Calculated properties

Crystal; Space group; System; Theory; Remark; Result
hexagonal gallium nitride; P-6m2, #187; at 10 GPa; LDA; -; "D(E) averaged from about 0.2 eV below to about 0.2 eV above EF 0.253 states/eV per atom; mean magnitude of the group velocity on the Fermi surface 4.957 10⁵ m/s; relative enthalpy ΔH vs. the P63/mmc polymorph 632.8 meV atom⁻¹"
L12 MgAg3; -; +1.5% biaxial strain in the (001) plane, other dimensions held; LDA; -; "D(E) averaged from about 0.2 eV below to about 0.2 eV above EF 0.290 states/eV per atom; mean magnitude of the group velocity on the Fermi surface 12.47 10⁵ m/s"
orthorhombic Sn3ZnO4; Cmmm, #65; -; PBEsol; -; D(E) averaged from about 0.2 eV below to about 0.2 eV above EF 0.259 states/eV per atom
orthorhombic HfZr2Cr; Pmmm, #47; -3% biaxial strain in the (010) plane; PBEsol; -; "D(E) averaged from about 0.2 eV below to about 0.2 eV above EF 1.429 states/eV per atom; mean magnitude of the group velocity on the Fermi surface 3.333 10⁵ m/s; spin polarization near EF -17.64 %; largest local magnetic moment (spin contribution) 2.151 μB; E(ε) − E(0) 16.43 meV atom⁻¹; average in-plane normal stress (+ tensile, − compressive) -4.502 GPa"
monoclinic Pt3Cd3SnSb; Pm, #6; +2% biaxial strain in the (100) plane, other dimensions held; PBE; doubtful; D(E) averaged from about 0.2 eV below to about 0.2 eV above EF 0.301 states/eV per atom
L21 Co2FeSi; -; -; RPBE; doubtful; "D(E) averaged from about 0.2 eV below to about 0.2 eV above EF 0.684 states/eV per atom; spin polarization near EF -47.11 %"
hexagonal RbTlTe2; P63/mmc, #194; -; PBEsol; doubtful; D(E) averaged from about 0.2 eV below to about 0.2 eV above EF 0.313 states/eV per atom
NaFeAs; P4/nmm; +1.2% biaxial strain in the (001) plane; optB88-vdW; -; "D(E) averaged from about 0.2 eV below to about 0.2 eV above EF 0.525 states/eV per atom; E(ε) − E(0) 2.303 meV atom⁻¹; average in-plane normal stress (+ tensile, − compressive) 1.479 GPa"